Simulation summary

| Formula | System | Theory | Remark | Infrared intensity (per cell, summed over both in-plane directions) [km/mol] |
|---|---|---|---|---|
| α-cristobalite SiO2(101) surface with 4.9 single silanol groups per nm² | band of the antisymmetric C-H stretch of CH3 bonded to Si (6 modes per cell) at the reacting site before the step O-SiMe3* + ZrCl4 → O-ZrCl3* + SiMe3Cl (earlier: SiMe3(NMe2) binds at O-H and loses NMe2 as HNMe2), 1.6 nm² per periodic cell | PBEsol | not checked against measurements; rough, from few k-points | 15 |